1. wurtzite CdO, Ag on the Cd site (Ag$_{Cd}$), under -1% of biaxial strain in the (0001) plane, 5.56% Ag: r2SCAN0 net spin moment of the cell 3 μB, largest spin moment on one atom 0.454 μB
2. WZ AlAs, Sn on the As site (Sn$_{As}$), 1 in 18: GGA-PBE (remark: doubtful) net spin moment of the cell 0.500 μB, largest spin moment on one atom 0.068 μB
3. Ba2 Fe1 O6 Ta1 (space group P4/mmm), H on the O site (H$_{O}$) (next to 2 Fe), 16.7% H: HSE06 hybrid DFT (remark: doubtful) net spin moment of the cell 3.875 μB, largest spin moment on one atom 3.546 μB
4. ice VIII (H2O) (space group I41/amd), N substituting for O, 6.25% N: PBE+D3 net spin moment of the cell 1 μB, largest spin moment on one atom 0.249 μB
5. O7 Sc1 Si2 Y1 (space group C2), N on the O site (N$_{O}$) (site 4 of 4), 4.76% N: GGA-PBEsol net spin moment of the cell 1 μB
6. wurtzite InP (space group P6$_3$mc), neutral interstitial P (P$_{i}$), 36-atom cell: HSE06 hybrid DFT net spin moment of the cell 1 μB, largest spin moment on one atom 0.174 μB
7. ordered Rb$_{0.5}$K$_{0.5}$Cl (space group P4/mmm), Sr on the K site (Sr$_{K}$), 1 in 8: DFT-LDA (remark: doubtful: the moment doesn't fit the electron count, so bands are partly filled on this k-mesh) net spin moment of the cell 0.737 μB, largest spin moment on one atom 0.010 μB
8. Fe1 P1 S3, neutral P-on-Fe antisite (P$_{Fe}$) in a sheet, 30-atom cell: AM05 net spin moment of the cell 1 μB, largest spin moment on one atom 0.080 μB
9. rhombohedral NaNbO$_3$ (space group R3c), N on the O site (N$_{O}$), 16.7% N: optB86b-vdW net spin moment of the cell 1 μB, largest spin moment on one atom 0.495 μB
10. O2 Ti1 (space group P3$_1$21), neutral Ti-site vacancy (V$_{Ti}$), 27-atom cell: r2SCAN+D3(BJ)-ATM net spin moment of the cell 2 μB, largest spin moment on one atom 0.339 μB
11. ordered Mg$_{0.6}$Zn$_{0.4}$O (space group R$\bar{3}$m), F on the O site (F$_{O}$) (next to 6 Mg), 20% F: GGA-PBEsol (remark: doubtful) net spin moment of the cell 0.100 μB, largest spin moment on one atom 0.021 μB
12. CdZn2Te3 (space group P3m1), neutral Cd vacancy, 24-atom cell: r2SCAN+D4 (remark: doubtful: the moment doesn't fit the electron count, so bands are partly filled on this k-mesh) net spin moment of the cell 0.778 μB, largest spin moment on one atom 0.072 μB
13. InAl2P3 (space group P3m1), neutral P vacancy (next to 3 Al and 1 In), 24-atom cell: GGA-PBE (remark: doubtful: the moment doesn't fit the electron count, so bands are partly filled on this k-mesh) net spin moment of the cell 0.776 μB, largest spin moment on one atom 0.041 μB
14. Al1 Nb1 O4 (space group Pnc2), Zn on the Al site (Zn$_{Al}$), 1 in 4: r2SCAN meta-GGA net spin moment of the cell 1 μB, largest spin moment on one atom 0.353 μB
15. Au1 Rb1 (space group Pm$\bar{3}$m), Cd on the Au site (Cd$_{Au}$), 1 in 16: RPBE (remark: doubtful) net spin moment of the cell 0.157 μB, largest spin moment on one atom 0.032 μB
16. hexagonal Mg$_3$BN$_3$, Si on the B site (Si$_{B}$), 1 in 8: HSE06 hybrid DFT net spin moment of the cell 1 μB, largest spin moment on one atom 0.120 μB